Simulation summary

a-Ga₂O₃:H_i (180-atom supercell, sample 2) was studied in DD-PBE0 (remark: a learned potential made the glass; the activation energy is too high, to judge by measurements), where its percolation threshold energy for long-range hopping above the most stable site, charge state +1 equals 1.24 eV.
Within HISS, hydrogen interstitial in low-density a-InGaZnO₄ with a density of 4.75 g cm⁻³ (168-atom supercell, sample 2) (remark: a learned potential made the glass; the activation energy is too high, to judge by measurements) is found to have a percolation threshold energy for long-range hopping above the most stable site, charge state +1 of 1.83 eV.
hydrogen interstitial defect in a-In-Ga-O, In/Ga = 2/1 (180-atom supercell, sample 5) was studied in HISS (remark: a learned potential made the glass; the activation energy is too high, to judge by measurements; the highest saddle's energy is only estimated), where its percolation threshold energy for long-range hopping above the most stable site, charge state +1 equals 1.33 eV.
Within HSE, hydrogen interstitial defect in amorphous In-Ga-Zn oxide of metal composition In:Ga:Zn = 10:1:1 (177-atom supercell, sample 1) (remark: a learned potential made the glass; the activation energy is too high, to judge by measurements) is found to have a percolation threshold energy for long-range hopping above the most stable site, charge state +1 of 1.73 eV.
Within r²SCAN, an O vacancy in amorphous Ga-Zn oxide (Ga:Zn = 1:1) (162-atom sample no. 8) (remark: a learned potential made the glass; not checked against measurements) is found to have a percolation threshold energy for long-range hopping above the most stable site, charge state +2 of 2.27 eV.
hydrogen interstitial defect in a-In-Zn-O, In/Zn = 5/1 (174-atom supercell, sample 4) was studied in HISS (remark: a learned potential made the glass; the activation energy is too high, to judge by measurements), where its percolation threshold energy for long-range hopping above the most stable site, charge state +1 equals 1.77 eV.
Within HSE, hydrogen interstitial defect in amorphous In-Ga-Zn oxide of metal composition In:Ga:Zn = 5:1:3 (168-atom supercell, sample 1) (remark: a learned potential made the glass; the activation energy is too high, to judge by measurements) is found to have a percolation threshold energy for long-range hopping above the most stable site, charge state +1 of 1.33 eV.
Within r²SCAN, O-site vacancy in amorphous quaternary In–Ga–Zn–O, In:Ga:Zn = 1:2:1 (171-atom supercell, sample 1) (remark: a learned potential made the glass; not checked against measurements) is found to have a percolation threshold energy for long-range hopping above the most stable site, charge state +2 of 1.60 eV.
Within r²SCAN, hydrogen interstitial defect in amorphous In-Ga-Zn oxide of metal composition In:Ga:Zn = 1:1:2 (162-atom supercell, sample 4) (remark: a learned potential made the glass; the activation energy is too high, to judge by measurements) is found to have a percolation threshold energy for long-range hopping above the most stable site, charge state +1 of 1.42 eV.
Within r²SCAN, O-site vacancy in amorphous quaternary In–Ga–Zn–O, In:Ga:Zn = 2:1:3 (162-atom supercell, sample 5) (remark: a learned potential made the glass; not checked against measurements) is found to have a percolation threshold energy for long-range hopping above the most stable site, charge state +2 of 1.41 eV.
hydrogen interstitial defect in amorphous In-Ga-Zn oxide of metal composition In:Ga:Zn = 4:1:1 (174-atom supercell, sample 5) was studied in DD-PBE0 (remark: a learned potential made the glass; the activation energy is too high, to judge by measurements), where its percolation threshold energy for long-range hopping above the most stable site, charge state +1 equals 1.25 eV.
hydrogen interstitial defect in amorphous In-Ga-Zn oxide of metal composition In:Ga:Zn = 2:1:2 (161-atom supercell, sample 7) was studied in HISS (remark: a learned potential made the glass; the activation energy is too high, to judge by measurements), where its percolation threshold energy for long-range hopping above the most stable site, charge state +1 equals 1.64 eV.